Computed values

| crystal | system | method | remark | result |
|---|---|---|---|---|
| acetylacetone (enol) adsorbed on β-Si3N4(0001) with 6.0 Cl and 6.0 NH per nm² | coverage 0.67 per nm², intact | r2SCAN+rVV10 | - | shortest nonbonded distance from adsorbate C to surface Cl 3.28 Å |
| amorphous InGaZnO4 | In atom (bonded to 6 O; 3.73 Å from the defect) at an O vacancy with one H 2.7 Å away (charge -1; as H on metal; the missing O was bonded to 1 In and 2 Zn; the metals nearest to the vacant site are Zn at 1.2 Å, Zn at 1.8 Å, In at 2.3 Å, Ga at 2.9 Å and Ga at 2.9 Å) | LAK on r2SCAN geometries | such values missed their lab check, which had only other elements; a learned potential made the glass; metals trap two of the electrons, and in HSE06 such forms are almost never as stable as charge +1; the sign means little, as η is near 1 | quadrupole coupling C_Q of ¹¹⁵In -295 MHz |
| α-Al$_2$O$_3$ | complex of a germanium substitutional on aluminum and a fluorine substitutional on oxygen, charge -1, spin 1/2, about C1 symmetry, nucleus: Ge with 2 O at 1.94 to 1.95 Å, part of the defect and with the most spin | DD-PBE0 on HSE06 geometries | this charge is never the stable one | quadrupole coupling eQVzz/h of ⁷³Ge 147 MHz; net spin on the atom (in its Voronoi cell) 0.562 electrons |
| anatase (TiO$_2$) | manganese substitutional on titanium, charge +1, spin 2, about Cs symmetry | HSE06 | a lower, rearranged state exists; a state with opposed spins is lower; the ground state is unsure | net spin on all the Mn atoms 2.84 electrons; net spin on all the O atoms 1.16 electrons; net spin on all the Ti atoms 0.00 electrons |
| Ga-site-doped GaAs (F-43m) with 6.9×10²⁰ Hf atoms per cm³ (3.12% of that sublattice) | periodic array of neutral dopants, at the undoped r2SCAN lattice, no spin-orbit coupling | r2SCAN | not checked against measurements; dopant states pin the Fermi level, so the carrier count is an estimate | shift of the valence band edge on doping (aligned at the host's cores) -0.112 eV; spectral weight kept by the valence band edge 94 %; share of the valence band edge on Hf 3.0 %; spin splitting of the valence band edge (minority minus majority) 0.009 eV; shift of the conduction band edge on doping (aligned at the host's cores) 0.036 eV; spectral weight kept by the conduction band edge 92 % |
| the sixth transition state in the aqueous cleavage of the Si-N bond of Si(NH2)F2-N(SiH3)2 (a cluster model of silicon nitride) by water (helped by NH3) | 3 further explicit waters, etchant at 1 mol/L, associative path; at this point: H transfer | B3LYP-D4/C-PCM | - | Si-N distance (bond to the leaving group) 1.934 Å; magnitude of the imaginary frequency 1146 cm-1 |
| clean β-Mo$_2$N (001) surface | ordered monolayer of the amine C6H7N (R-NH2 → RNH2*, R = phenyl), 3.69 molecules per nm², 2 per cell | rev-vdW-DF2 | this kind of calculation missed its lab check; r2SCAN+rVV10's magnetism here may be an artefact; such tilts were far too large; a ring has leant over, and binds through its carbons | mean tilt of the tails from the surface normal 54.5 degrees |
| fivefold-coordinated site on GaF$_3$(01-12) | top Ga atom (originally bonded to 5 F) carrying 1 CF3COO (the surface has 1 F fewer), 2.01 nm² cell | r2SCAN+rVV10 | - | Bader charge of the Ga atom 2.23 e; total Bader charge of the ligands -0.65 e; outward displacement of the Ga atom 0.19 Å; length of the Ga atom's shortest bond to the surface 1.87 Å; number of the Ga atom's remaining bonds to the surface 5 |
| silicon dangling bond back-bonded to three silicon atoms near the interface of Al$_2$O$_3$ with Si(001) | 0.5 Å into the Si from interface 2, the lower (001) face of Si against Al2O3, total charge 0, reaction: among the atoms of Si-Cl + H2O, a step that breaks Si-Cl, Al-O and O-H and forms Si-O, Al-Cl and O-H | RPBE | one path at one site in one model; the products have a lower arrangement; not checked against measurements | energy of the final state relative to the neutral passivated site alone and H2O in the gas 0.47 eV |
| monoclinic HfO$_2$ | complex of a silicon substitutional on hafnium and a silicon substitutional on hafnium, net spin 0 μB at charge -2 and 1 μB at charge -3, in a metastable form at charge -2 | HSE06 | a lower electronic state was found; one charge is never the lowest (negative U); the pair isn't bound at some charges; other motions may carry the capture; one vibration describes it poorly; the host also self-traps holes; from an extrapolated curve; such barriers missed their lab check, and real ones can be far lower | Marcus capture barrier (hole capture at charge -3) 1.49 eV |
| thermal ALD of Rh on Rh(211) from [RhCl(CO)2]2, then SiH4 | doses: 10 Pa for 2 s then 100 Pa for 10 s, with 5 s purges | a mean-field microkinetic model on RPBE//rev-vdW-DF2 (worse than guessing on published processes) | this model missed its lab check; every site acts as a step edge in the model; the model has no sink for the precursor's carbon, so any that stays limits growth; some by-products' volatility is assumed; saturation is unsure, as dense layers rebuild the surface; unlimited, CVD-like growth from an endless supply of gas | net Rh growth per cycle (300 °C) 1100 atoms/nm² |
| beta-Ga$_2$O$_3$ | complex of hydrogen in an interstitial position and an iron substitutional on gallium, on the Ga site with 6 O neighbours at a mean 2.00 Å, net spin 4 μB at charge +2 and 5 μB at charge +1 | HSE06 | the pair isn't bound at some charges; such barriers missed their lab check, and real ones can be far lower | classical capture barrier from the configuration-coordinate curves (electron capture at charge +2) 1.19 eV |
| amorphous InGaZnO_x (In/Ga/Zn molar ratio 1/1/2) | O atom (bonded to 1 In, 1 Ga and 2 Zn; 3.69 Å from the defect) at interstitial H (charge +1; as a hydroxyl; nearest metals In at 2.7 Å, In at 2.8 Å, Zn at 2.9 Å, Zn at 2.9 Å and Ga at 3.1 Å) | LAK on r2SCAN geometries | such values missed their lab check; a learned potential made the glass | quadrupole coupling C_Q of ¹⁷O 1.83 MHz |
| a 6-atom Cu cluster on Si(111), with one H on each top Si atom | lowest form found, unreacted with the surface | r2SCAN+rVV10 | this method missed its lab check; an atom lies within the surface; includes the cost of raising sunken adatoms to the surface; includes a change of depth between the clusters; a larger cell may hold a lower, longer shape; rests on an intact structure that is metastable against reacting with the surface | energy to detach one atom as an isolated adatom 1.12 eV |
| a-In-Zn-O (cation ratio In:Zn = 2:1) | O atom (bonded to 3 In and 1 Zn at 1.94 to 2.33 Å), defect-free, quenched sample 3 | HSE06 on r2SCAN geometries | such values missed their lab check; a learned potential made the glass; the sign means little, as η is near 1 | quadrupole coupling C_Q of ¹⁷O 2.29 MHz |
| gaseous Sc(OEt)3 | name: triethoxoscandium | G0W0@ωB97X-D3(BJ)//ωB97X-D3(BJ) | not checked against measurements | binding energy of occupied level 13 (counted from the highest, with levels of like energy grouped) 29.5 eV; binding energy of occupied level 14 (counted from the highest, with levels of like energy grouped) 38.4 eV |
| homogeneous gas-phase protolytic reaction between GeHF$_3$ and HF producing GeF$_4$ and H$_2$ | - | transition-state theory with Eckart tunneling on PW6B95-D3(BJ)//ωB97X-D3(BJ) | the same calculation in ωB97M-V missed its lab check on rates | log10 of the rate constant in cm³ molecule⁻¹ s⁻¹ (100 °C, high-pressure limit) -34.2; log10 of the rate constant in cm³ molecule⁻¹ s⁻¹ (200 °C, high-pressure limit) -29.7; log10 of the rate constant in cm³ molecule⁻¹ s⁻¹ (300 °C, high-pressure limit) -26.8; log10 of the rate constant in cm³ molecule⁻¹ s⁻¹ (400 °C, high-pressure limit) -24.7 |
| a-In-Ga-O (cation ratio In:Ga = 1:2) | O atom (bonded to 1 In and 2 Ga; 2.64 Å from the defect) at an O vacancy (charge +2; the missing O was bonded to 1 In and 2 Ga; nearest metals Ga at 1.7 Å, Ga at 2.0 Å, In at 2.5 Å, Ga at 3.0 Å and Ga at 3.0 Å) | r2SCAN | not checked against measurements; a learned potential made the glass; without the cell's charged background, about 0.2 eV higher per unit of positive charge; with the core hole its sign may differ | initial-state O 1s binding-energy shift (relative to its element's mean in the defect-free film) 0.14 eV; initial-state O 1s binding-energy shift (relative to the same atom without the defect) 0.19 eV |
| transition state of the gas-phase protolysis SiH(N(CH3)2)3 + CH3OH → SiH(N(CH3)2)2(OCH3) + HN(CH3)2 | singlet path | ωB97X-D3(BJ) | - | Si-N distance (breaking bond) 1.87 Å; Si-N Mayer bond order (breaking bond) 0.78; H-O distance (breaking bond) 1.24 Å; H-O Mayer bond order (breaking bond) 0.45; Si-O distance (forming bond) 2.16 Å; Si-O Mayer bond order (forming bond) 0.45 |
| bare C54-TiSi2(001) | surface Si atom (bonded to Si and 4 Ti, and to W of the adsorbate; 0.1 Å below the adsorbate-free surface's top heavy atom; one of 2 alike) beside intact adsorbed WCl5, coverage 0.64 per nm² | r2SCAN+rVV10 | the thin slab distorts; the surface is metastable, as it has a lower form; at best metastable, as a reacted form is lower | bond length Si-Si 2.45 Å; shortest bond length Si-Ti 2.54 Å; longest bond length Si-Ti 2.81 Å; bond length Si-W (to the adsorbate) 2.49 Å |
| GaN (gallium nitride) | tantalum in an interstitial position, net spin 1 μB at charge +4 and 0 μB at charge +3, in a metastable form at charge +3 | DD-r2SCAN | the same atoms are lower as another defect; an unsure charge correction; such values missed their lab check | vertical emission energy if radiative (electron capture at charge +4) 1.13 eV; vertical photoionization energy (hole release from charge +4) 2.56 eV |
| reaction SiH(CH$_3$)$_3$* → Si(CH$_3$)$_3$* + H* on Ru(0001) precovered with 1.3 hfac per nm² | 1.59 nm² cell, hfac: hexafluoroacetylacetonate | rev-vdW-DF2 | this method missed its lab check on clean surfaces' barriers; any barrier to entering the layer is left out; no saddle was found on the path | energy of the proposed path's top relative to the gas-phase reactant -1.26 eV |
| 1L MoS$_2$ with a top-layer S vacancy concentration of 1/16 | etch step CH3F(g) → CH3 (near the surface, with no covalent bond to it) + F (on 2 Mo) (CH3F breaking its C-F bond), 1.40 nm² cell | transition-state theory on r2SCAN+rVV10 | not checked against measurements | log10 of the rate of crossing the barrier in s⁻¹ (from the gas at 1 Torr, per free site, 25 °C) -8.6; log10 of the rate of crossing the barrier in s⁻¹ (from the gas at 1 Torr, per free site, 250 °C) -3.5; log10 of the rate of crossing the barrier in s⁻¹ (from the gas at 1 Torr, per free site, 600 °C) -0.5; log10 of the rate constant of crossing the barrier in s⁻¹ (from the adsorbed state, 25 °C) -3.3; log10 of the rate constant of crossing the barrier in s⁻¹ (from the adsorbed state, 250 °C) 3.1; log10 of the rate constant of crossing the barrier in s⁻¹ (from the adsorbed state, 600 °C) 6.6 |
| Cu on Mo's site in free-standing monolayer 2H-MoTe2 | - | rev-vdW-DF2 | such values missed their lab check | transition level above valence band (0/-1) 0.55 eV; transition level below conduction band (0/-1) 0.56 eV; transition level below conduction band (-1/-2) -0.32 eV |